Simulation summary

α-cristobalite SiO2(101) with 4.9 Si-H per nm², band of the bend of SiH bonded to three O (mixed with the motion of the slab's own bonds; 16 modes per cell), cell area 1.6 nm² by rev-vdW-DF2 (remark: not checked against measurements) -> infrared intensity I_⊥ (per cell, field perpendicular to the surface plane) 52 km/mol
AlN(0001) with NH₃ on one quarter of the topmost Al atoms and NH₂ on all the others, band of the wag of NH2 bonded to Al (mixed with the rock of NH2 bonded to Al; the 2nd highest in wavenumber of 3 such; 2 modes per cell), cell area 1.0 nm² by GGA-PBEsol (remark: not checked against measurements; the slab has an unscreened polarization field; rough, from few k-points) -> IR intensity per cell summed over both in-plane directions 420 km/mol
Ge(001)-(2×1) surface covered with adsorbed hydrogen, band of the Ge-H stretch of GeH bonded to two Ge (one mode per cell) at the reacting site after the step H* + H* → H2(g) (with both atoms from the first of two neighbouring top atoms that aren't dimerised (GeH-H and GeH-H); each site atom also has an outer H), cell area 2.6 nm² by GGA-PBEsol (remark: not checked against measurements; the product may have lower forms; rough, from few k-points) -> IR intensity per cell summed over both in-plane directions 14 km/mol
β-Si₃N₄(0001) functionalized with NH₂ at 6.0/nm² and NH at 6.0/nm², band of the N-H stretch of hydrogen-bonded NH2 bonded to Hf and Si (one mode per cell) at the reacting site after the step N-HfCl3* + NH3 → N-HfCl2(NH2)* + HCl (earlier: HfCl4 binds at N-H and loses Cl as HCl), cell area 1.5 nm² by rev-vdW-DF2 (remark: not checked against measurements; the product may have lower forms) -> infrared intensity I_⊥ (per cell, field perpendicular to the surface plane) 19 km/mol
otherwise H-passivated (112̄0) surface of 4H-SiC, band of the rock of SiH3 bonded to C (mixed with the motion of the slab's own bonds; the lower in wavenumber of 2 such; one mode per cell) at the reacting site after the step SiH4(g) → SiH3* + H* (at two bonded surface atoms (bare Si and bare C)), cell area 1.1 nm² by rev-vdW-DF2 (remark: not checked against measurements; the product may have lower forms; less sure, as it couples to atoms that were held) -> infrared intensity I_⊥ (per cell, field perpendicular to the surface plane) 0.8 km/mol
hydroxylated (1̄11) surface of monoclinic HfO₂ with 2.3 terminal OH/nm² and 2.3 bridging OH/nm², band of the bend of OH bonded to two Hf (the highest in wavenumber of 3 such; one mode per cell) at the reacting site before the step O-HfCl3* + H2O → O-HfCl2(OH)* + HCl (earlier: HfCl4 binds at O-H and loses Cl as HCl), cell area 1.3 nm² by GGA-PBEsol (remark: not checked against measurements; rough, from few k-points) -> IR intensity per cell summed over both in-plane directions 230 km/mol
otherwise H-covered Si(001)-2×1, band of the rock of SiH3 bonded to Ge (2 modes per cell) at the reacting site after the step SiH3Cl(g) → SiH3* + Cl* (at neighbouring atoms of two dimers in one row (bare Ge and bare Ge)), 2.4 nm² cell by rev-vdW-DF2 (remark: not checked against measurements; the product may have lower forms) -> infrared intensity I_⊥ (per cell, field perpendicular to the surface plane) 0.9 km/mol
clean Co(0001), band of the twist of CH2 bonded to C and S (mixed with the rock of CH3 bonded to C; the higher in wavenumber of 2 such; one mode per cell) at the reacting site after the step EtSH → SEt* + H* (EtSH dissociates at a bond to H), cell area 0.8 nm² by GGA-PBEsol (remark: not checked against measurements; the product may have lower forms) -> infrared intensity I_⊥ (per cell, field perpendicular to the surface plane) 0.0 km/mol